formula  space group  case  method  result
Ba2 Na1 O1  I4/mcm, No. 140  -  r2SCAN+rVV10  volume 44.3 Å³/atom
Sr(HF)2(HF2)F  P1  -  r2SCAN meta-GGA  volume 11.6 Å³/atom
CsNb3S6  P-62m  -  r2SCAN, from the optical spectrum  plasma energy of the free electrons 2.14 eV
As1 Cs6 F15 Hf3  P31m, No. 157  -  r2SCAN meta-GGA  computed band gap 2.29 eV
K3 Nb3 O15 W2  Cmm2, No. 35  -  r2SCAN meta-GGA  energy of formation -2.64 eV/atom
In3 Lu1 Nd2 O9  P63cm, No. 185  temperature: 300  Boltzmann equation in PET-OMat, on a structure that the potential relaxed and DFT didn't  mean lattice thermal conductivity at 300 K by the Boltzmann equation in a learned potential 8.08 W/(m K); lattice thermal conductivity in its best direction at 300 K by the Boltzmann equation in a learned potential 9.45 W/(m K); lattice thermal conductivity in its worst direction at 300 K by the Boltzmann equation in a learned potential 7.39 W/(m K); ratio of the best direction's lattice thermal conductivity to the worst's at 300 K by the Boltzmann equation in a learned potential 1.28; mean lattice thermal conductivity with one isotope of each element at 300 K by the Boltzmann equation in a learned potential 8.24 W/(m K); mean width of the phonons, as a share of their frequency, at 300 K by the Boltzmann equation in a learned potential 2.3 %
Cs1 Hg1 I6 Sc1  F-43m, No. 216  -  r2SCAN+rVV10, averaged at 300 K  mean hole mass 1.21 mₑ
H1 Se2 Ta1  R3m, No. 160  -  the Wannier-Mott model (on r2SCAN's masses and permittivity)  radius of the exciton by the Wannier-Mott model 7.2 Å; binding energy of the exciton by the Wannier-Mott model 0.106 eV
Ag10Te4Br3  Cmcm  ion: Ag, by: vacancy, directions: 1  a learned potential (on structures that it relaxed and DFT didn't)  migration barrier for Ag by vacancies along the easiest path, by a learned potential 0.25 eV
Cs2AgRhCl6  Fm-3m  -  r2SCAN+rVV10  density-of-states mass of the electrons 0.98 mₑ; electron mass in the lightest direction 0.47 mₑ; electron mass in the heaviest direction 0.47 mₑ; electrons' distance to the next band at their edge 1.87 eV; density-of-states mass of the holes 15.48 mₑ; hole mass in the lightest direction 4.92 mₑ
Al1 Ti1 Zn1  Imma, No. 74  -  r2SCAN meta-GGA  volume 15.2 Å³/atom
H1 Hf1 Tc1  P4/nmm, No. 129  spin-restricted  r2SCAN meta-GGA  energy of formation -0.41 eV/atom
Ac1 Bi1 Br1  Cmcm, No. 63  -  r2SCAN+rVV10  width of the hyperbolic range of photon energy 1.47 eV; chroma C* 7; lightness L* 64; redness a* 5; yellowness b* 6; least plasma energy over polarisations 0.20 eV
Be4 Ir4 Pt1 Ru1  P4/mmm, No. 123  -  r2SCAN meta-GGA  reflectance at 58.4 nm by TDDFT 29.7 %; reflectance at 30.4 nm by TDDFT 1.94 %; depth of absorption at 58.4 nm by TDDFT 4.9 nm; depth of absorption at 30.4 nm by TDDFT 16.3 nm
Lu1 Se3  Cmcm, No. 63  -  r2SCAN+rVV10  width of the hyperbolic range of photon energy 2.52 eV; chroma C* 17; lightness L* 85; redness a* -6; yellowness b* 16; least plasma energy over polarisations 0.50 eV
B1 Be2 F2 K1 O3  R-3c, No. 167  -  r2SCAN+rVV10  net moment 0.00 μB/atom
Cl1 N1 Zn2  Pna21, No. 33  -  the Wannier-Mott model (on r2SCAN's masses and permittivity)  radius of the exciton by the Wannier-Mott model 11.5 Å; binding energy of the exciton by the Wannier-Mott model 0.140 eV
W2Te3O15  R-3c  -  r2SCAN meta-GGA  volume 12.0 Å³/atom
ordered Rb0.5Li0.5Br  Cmc21, No. 36  -  r2SCAN meta-GGA  static permittivity 8.1
In3 Sr1  I4/mcm, No. 140  -  r2SCAN+rVV10, for the best-conducting or the mean polarisation  energy of the lowest plasmon for the best-conducting or the mean polarisation 11.51 eV
Li2 Se2  P63/mmc, No. 194  -  r2SCAN+rVV10  density 3.73 g/cm³; energy above competing phases 57 meV/atom; cohesive energy 3.17 eV/atom
Mg1 P1 Rh2  Fm-3m, No. 225  -  r2SCAN meta-GGA  volume 13.4 Å³/atom
Cs1 F3 In1  Fm-3m, No. 225  -  r2SCAN+rVV10  computed least direct gap 3.56 eV
Zn(SeCN)2  Fdd2  -  HSE06 hybrid DFT  computed band gap 4.89 eV